Within r²SCAN, P63mc AlN containing 3.0×10²¹ cm⁻³ of O_N substitutional defects (6.25% of N sites) (periodic neutral impurities, r2SCAN lattice of the undoped host, spin-orbit coupling neglected) (remark: the same calculation in HSE06 missed its lab check; the sampled k-points may miss some valleys) is found to have an upward shift of the absorption onset energy (pristine host, same electron density, uniform neutralising background) of 1.084 eV, a Drude effective mass of the pure host with as many conduction electrons on a homogeneous positive background of 0.546 m_e and a Drude plasma frequency of the pristine host with the same electron concentration and a uniform compensating background of 2.75 eV.
Within LAK on r²SCAN geometries, an In atom (neighbours O at 2.03, 2.08, 2.14 and 2.51 Å; H at 1.78 Å; nearest metal Zn at 2.94 Å; 1.78 Å from the defect) at an O vacancy holding one H (charge +1; as H on metal; the missing O was bonded to 3 In; nearest metals In at 2.0 Å, In at 2.3 Å, In at 3.4 Å, In at 3.6 Å and In at 3.8 Å) in amorphous ternary oxide containing indium and zinc in a mole ratio of 2 to 1 (remark: such values missed their lab check, which had only other elements; a learned potential made the glass) is found to have a C_Q (e²qQ/h) of ¹¹⁵In of -207 MHz and a ηQ of 0.57.
Interstitial H neighboring substitutional N on the O site in hexagonal lanthanum oxide [P-3m1] (charge +1, spin 1/2, on the O site with 6 La at a mean 2.73 Å, about C1 symmetry, nucleus: La with 6 O at 2.31 to 2.79 Å and 1 N at 2.80 Å, 2.8 Å from the atom with the most spin) was studied in PBEsol on HSE06 geometries (remark: this charge is never the stable one; another electronic state than HSE06's; the isotropic part lacks core polarization), where its isotropic hyperfine constant a_iso of ¹³⁹La equals -7.01 MHz and its b(¹³⁹La) (A∥ = a_iso + 2b) equals 8.75 MHz.
Within PBEsol ΔSCF on HSE06 geometries, a Si atom (bonded to 3 O at 1.67 to 1.71 Å; 2.2 Å from the defect's centre; 0.9 Å into the amorphous SiO2 from the interface) at an O vacancy with added 2 H (charge -2; 1.1 Å into the amorphous HfO2 from the interface) in a stack of a-HfO2-coated a-SiO2 (remark: atoms' shifts narrowly missed their lab check; one small model of the interface; the frozen core made Si's shifts 12% too large in test molecules) is found to have a silicon 2p binding energy minus its average over the interior of the amorphous SiO2 lacking the defect of -2.12 eV, a Si 2p ΔBE (initial-state part, ref. mean BE inside a-SiO2 without the defect) of -1.29 eV and a final-state relaxation component of the silicon 2p photoemission shift from the average line inside the amorphous SiO2 before the defect is introduced of -0.83 eV.
an O vacancy in amorphous In-Ga-Zn oxide (In:Ga:Zn = 1:4:1) was studied in HSE06 (remark: a learned potential made the glass; not checked against measurements), where its standard deviation among sites of the lowest single-hop migration barrier of the vacancy, charge state +2 equals 0.26 eV.
An O atom (bonded to 1 In, 1 Ga and 2 Zn; 2.60 Å from the defect) at an O vacancy holding two H (charge 0; as two H on metals; the missing O was bonded to 2 In and 2 Zn; nearest metals In at 2.1 Å, Zn at 2.3 Å, In at 2.4 Å, Zn at 2.6 Å and Zn at 3.7 Å) in a-In–Ga–Zn–O with cation ratio In:Ga:Zn = 5:1:3 was studied in r²SCAN (remark: such values missed their lab check; a learned potential made the glass), where its ¹⁷O C_Q equals -1.48 MHz and its ηQ equals 0.80.
Within rev-vdW-DF2, the SiH2Cl2* → SiHCl2* + H* step on RhSi(011) with Si termination, MnP prototype, axes b < a < c, and 8.8 Cl per nm² preadsorbed (surface cell area 1.58 nm²) (remark: this method missed its lab check on clean surfaces' barriers) is found to have an Ea from the adsorbed reactant of 0.80 eV and an ETS relative to the gas-phase reactant of 0.48 eV.
An O atom (bonded to 1 In and 2 Ga; 3.60 Å from the defect) at interstitial H (charge -1; as H on metal; nearest metals Ga at 1.6 Å, In at 2.5 Å, Ga at 2.7 Å, Ga at 2.8 Å and In at 3.5 Å) in amorphous ternary oxide containing indium and gallium in a mole ratio of 1 to 2 was studied in LAK on r²SCAN geometries (remark: such values missed their lab check; a learned potential made the glass; usually not the lowest form at this charge; includes a lasting rearrangement of the glass), where its ¹⁷O C_Q equals 4.43 MHz.
The band of the umbrella of CH3 bonded to Si (3 modes per cell) at the reacting site before the step O-SiMe3* + AlMe3 → O-AlMe2* + SiMe4 (earlier: SiMe3(NMe2) binds at O-H and loses NMe2 as HNMe2) on α-cristobalite SiO2(101) with 4.9 single silanols per nm² (1.6 nm² cell) was studied in r²SCAN+rVV10 (remark: not checked against measurements), where its infrared intensity per cell for polarization perpendicular to the surface equals 19 km/mol.
Cl-covered diamond(100) at 2.0 Cl atoms/nm², starting from the clean (2×1) symmetric-dimer surface (1.01 nm² surface cell) was studied in r²SCAN+rVV10 (remark: r2SCAN+rVV10's magnetism here may be an artefact), where its mean QTAIM (Bader) atomic charge in the starting surface, surface C subsequently bonded to 1 added Cl equals -0.04 e, its avg. Bader partial charge, surface C carrying 1 added Cl, after modification equals 0.15 e, its mean d(C–C) of intact back bonds, pre-modification, surface C receiving 1 added Cl equals 1.469 angstrom and its average length of the unbroken C–C back bonds after surface modification, for surface C atoms with 1 added Cl attached equals 1.569 angstrom.
Within r²SCAN, silicon carbide [F-43m] (uniaxial tension along [100] superimposed on a constant hydrostatic pressure of 8 GPa, other stress components relaxed, stress and strain relative to the hydrostatic state) is found to have a shortest Si–C bond length at peak stress among bonds present in the unstrained crystal of 2.08 angstrom and a maximum Si–C bond length at peak stress (bonds as defined in the unstrained crystal) of 2.08 angstrom.
A missing O atom neighboring substitutional Nb on the Zr site in monoclinic zirconia [P2_1/c] (charge 0, spin 1/2, on the O site with 4 Zr at a mean 2.21 Å, about C1 symmetry, nucleus: Nb with 6 O at 2.04 to 2.26 Å, part of the defect and with the most spin) was studied in HSE06 (remark: transition-metal guests' couplings missed their lab check; the orbital term is left out, and may be large), where its dipolar ⁹³Nb hyperfine coupling T (A∥ = A_iso + 2T) equals -90.3 MHz.